Relaxed structures from a DFT study of one Nb atom on free-standing graphene with a divacancy whose 4 rim atoms are replaced by N and O in turn

They can include metastable forms and reference structures, such as a clean host or a free molecule. Learned potentials proposed many of the starting structures, and made any amorphous part.

A slab (C66N2NbO2, net moment 1 μB), relaxed in r2SCAN+rVV10:
71
Lattice="14.7285 0 0 -7.3642 12.7552 0 0 0 14" pbc="T T F"
C 4.324 4.594 6.335
C 1.859 6.035 6.334
C 4.314 6.004 6.323
C 3.089 6.724 6.321
C 3.091 2.5 6.447
C 5.543 2.463 6.432
C 3.091 3.906 6.359
C 5.546 3.878 6.38
C 1.874 4.627 6.36
C 6.778 4.574 6.405
C -0.595 6.035 6.436
C 6.77 5.984 6.412
C 0.632 6.743 6.378
C 5.543 6.693 6.371
C 3.079 8.134 6.361
C 5.528 8.101 6.423
C 0.624 8.153 6.399
C 1.856 8.849 6.397
C 4.312 8.821 6.415
C 6.763 0.339 6.498
C 9.248 0.334 6.533
C 4.278 0.35 6.55
C 9.259 1.744 6.532
C 4.307 1.775 6.475
C 6.779 1.753 6.471
C 8.016 2.452 6.482
C 0.649 3.939 6.465
C 8.009 3.865 6.457
C 10.478 3.861 6.518
C -0.581 4.636 6.495
C 9.238 4.572 6.481
C 11.685 4.595 6.504
C -3.049 6.014 6.479
C 9.231 5.985 6.485
C -1.83 6.742 6.461
C 7.997 6.692 6.484
C 10.45 6.713 6.493
C -4.284 8.132 6.532
C -1.837 8.156 6.476
C 6.752 8.787 6.548
C -3.076 8.866 6.531
C -0.608 8.862 6.455
C 4.312 10.227 6.507
C -0.614 10.275 6.488
C 1.86 10.264 6.459
C -1.857 10.983 6.535
C 0.624 10.974 6.484
C 3.095 10.952 6.515
C -1.846 12.394 6.525
C 0.639 12.389 6.505
C 1.861 1.803 6.582
C 10.503 2.44 6.567
C 0.681 2.558 6.581
C -1.804 3.903 6.556
C 7.983 8.09 6.567
C 9.206 8.824 6.612
C -3.102 10.288 6.579
C 3.124 12.377 6.574
C 11.736 0.282 6.691
C 11.763 1.724 6.662
C 12.93 2.523 6.676
C -5.528 10.205 6.731
C 6.721 10.167 6.669
C 5.541 10.924 6.651
C -4.361 11.005 6.681
C -4.334 12.446 6.675
N 1.859 0.433 6.793
N 5.541 12.297 6.836
O -0.544 1.912 6.888
O 7.948 10.808 6.985
Nb 0.025 0.002 7.679

A slab (C66N2NbO2, net moment 1 μB), relaxed in r2SCAN+rVV10:
71
Lattice="14.7285 0 0 -7.3642 12.7552 0 0 0 14" pbc="T T F"
C 4.293 6.018 6.332
C 3.068 6.738 6.331
C 5.522 2.477 6.446
C 3.07 3.92 6.391
C 5.525 3.892 6.394
C 1.854 4.641 6.396
C 4.303 4.608 6.356
C 6.758 4.588 6.407
C 1.839 6.049 6.361
C 6.749 5.998 6.401
C 5.523 6.707 6.361
C 0.612 6.758 6.401
C 3.058 8.148 6.356
C 5.508 8.115 6.396
C 0.604 8.168 6.406
C 4.291 8.836 6.391
C 1.836 8.863 6.393
C 1.84 10.278 6.445
C 9.228 0.348 6.521
C 6.743 0.353 6.495
C 4.287 1.789 6.492
C 6.758 1.767 6.474
C 9.238 1.759 6.526
C 3.07 2.514 6.475
C 7.996 2.466 6.481
C 7.989 3.88 6.455
C 10.457 3.875 6.517
C 0.629 3.954 6.504
C 9.218 4.586 6.475
C 11.665 4.609 6.511
C -0.601 4.651 6.528
C -3.069 6.028 6.48
C -0.615 6.049 6.461
C 9.211 6 6.47
C 7.977 6.706 6.46
C 10.43 6.727 6.48
C -1.85 6.756 6.47
C -4.304 8.146 6.51
C 7.962 8.105 6.528
C -1.857 8.17 6.474
C 6.732 8.802 6.504
C -3.096 8.88 6.517
C -0.628 8.876 6.455
C 4.291 10.241 6.474
C -0.634 10.289 6.48
C -1.877 10.997 6.526
C 0.603 10.989 6.473
C 3.075 10.967 6.491
C -1.866 12.408 6.521
C 0.619 12.403 6.495
C 4.258 0.364 6.554
C 1.841 1.817 6.609
C 10.483 2.454 6.564
C 0.66 2.573 6.617
C -1.825 3.917 6.576
C 9.186 8.838 6.575
C 6.701 10.182 6.617
C -3.122 10.302 6.563
C 5.521 10.938 6.609
C 3.104 12.392 6.553
C 11.716 0.296 6.67
C 11.742 1.738 6.659
C 12.91 2.537 6.692
C -5.548 10.219 6.693
C -4.381 11.018 6.66
C -4.355 12.459 6.671
N 1.839 0.445 6.801
N 5.522 12.31 6.801
O -0.566 1.929 6.923
O 7.928 10.826 6.926
Nb -0.002 0 7.669

A slab (C66N2NbO2, net moment 3 μB), relaxed in r2SCAN+rVV10:
71
Lattice="14.7285 0 0 -7.3642 12.7552 0 0 0 14" pbc="T T F"
O -0.997 1.936 6.063
C 12.84 2.476 6.937
Nb -0.069 0.65 7.207
C 11.651 1.733 7.206
C 11.654 0.313 7.302
C -1.823 3.865 7.292
C 10.438 2.458 7.373
C 10.442 3.883 7.396
C 11.673 4.586 7.403
C 6.711 10.26 7.438
C 5.515 10.989 7.428
O 7.923 10.981 7.36
C 3.067 12.384 7.41
N 5.505 12.382 7.357
C 9.205 0.346 7.464
C 9.214 1.76 7.468
C 7.994 2.48 7.54
C 7.992 3.898 7.523
C -0.596 4.563 7.479
C 9.219 4.604 7.461
C -3.065 6.011 7.47
C -0.611 5.992 7.522
C 6.758 6.03 7.544
C 9.213 6.024 7.473
C -1.839 6.721 7.491
C 7.982 6.743 7.491
C 10.433 6.736 7.478
C -1.851 8.146 7.524
C -4.306 8.165 7.495
C 5.516 8.152 7.532
C 7.966 8.15 7.467
C -3.088 8.874 7.525
C 4.29 8.854 7.535
C 6.738 8.862 7.483
C 9.183 8.885 7.469
C -5.56 10.288 7.482
C 1.831 10.263 7.535
C 4.288 10.265 7.48
C 0.598 10.976 7.548
C 3.056 10.964 7.48
C 0.612 12.393 7.537
C 6.752 0.353 7.597
C 6.774 1.774 7.606
C 6.769 4.615 7.574
C 1.844 6.015 7.64
C 4.308 6.036 7.627
C 0.609 6.716 7.592
C 3.069 6.729 7.619
C 5.532 6.739 7.57
C 0.602 8.135 7.577
C 3.059 8.144 7.575
C 1.83 8.845 7.57
C -0.627 8.851 7.556
C -3.111 10.297 7.573
C -0.633 10.272 7.569
C -4.366 11.03 7.589
C -1.867 10.988 7.597
C -1.843 12.404 7.635
C 4.301 0.37 7.71
C 4.346 1.794 7.735
C 5.561 2.493 7.669
C 0.632 3.854 7.715
C 5.548 3.912 7.65
C 1.853 4.601 7.721
C 4.324 4.628 7.683
C -4.312 12.462 7.72
C 3.154 2.524 7.793
C 3.103 3.927 7.753
N 1.905 0.439 7.852
C 1.95 1.829 7.916
C 0.699 2.456 7.937

A slab (C66N2NbO2, net moment 1 μB), relaxed in r2SCAN+rVV10:
71
Lattice="14.7285 0 0 -7.3642 12.7552 0 0 0 14" pbc="T T F"
C 4.296 6.006 6.323
C 3.07 6.726 6.322
C 5.525 6.695 6.34
C 3.06 8.136 6.334
C 3.073 3.908 6.412
C 5.528 3.88 6.401
C 1.856 4.629 6.418
C 4.306 4.596 6.363
C 6.761 4.577 6.406
C 1.841 6.037 6.368
C 6.752 5.987 6.387
C 0.614 6.746 6.408
C 7.98 6.695 6.446
C 5.511 8.103 6.364
C 0.606 8.156 6.402
C 4.294 8.824 6.36
C 1.838 8.852 6.377
C 4.294 10.23 6.446
C 1.842 10.267 6.43
C 6.745 0.341 6.506
C 9.23 0.337 6.525
C 9.241 1.747 6.537
C 4.289 1.778 6.515
C 6.761 1.756 6.488
C 3.073 2.503 6.503
C 5.524 2.466 6.462
C 7.998 2.455 6.492
C 0.632 3.943 6.541
C 7.992 3.868 6.462
C 10.46 3.864 6.534
C 9.221 4.574 6.482
C 11.668 4.598 6.532
C -3.066 6.017 6.495
C -0.612 6.038 6.48
C 9.214 5.988 6.469
C -1.847 6.745 6.484
C 10.433 6.716 6.484
C -4.301 8.135 6.509
C 7.965 8.094 6.503
C -1.854 8.158 6.481
C 6.735 8.791 6.47
C -3.093 8.869 6.52
C -0.625 8.865 6.455
C -0.632 10.278 6.481
C -1.874 10.986 6.532
C 0.606 10.977 6.469
C 3.077 10.955 6.473
C -1.864 12.396 6.533
C 0.621 12.392 6.498
C 3.107 12.38 6.548
C 4.26 0.353 6.573
C 1.843 1.806 6.646
C 10.486 2.442 6.58
C -1.822 3.906 6.609
C -0.598 4.64 6.561
C 9.189 8.827 6.562
C 6.704 10.172 6.583
C -3.119 10.29 6.568
C 5.523 10.927 6.582
C 11.719 0.284 6.672
C 11.746 1.726 6.679
C 12.913 2.526 6.727
C 0.663 2.563 6.662
C -5.546 10.207 6.68
C -4.379 11.007 6.663
C -4.352 12.448 6.689
N 1.843 0.433 6.832
N 5.525 12.297 6.791
O 7.928 10.818 6.891
O -0.564 1.922 6.979
Nb 7.359 12.73 7.678
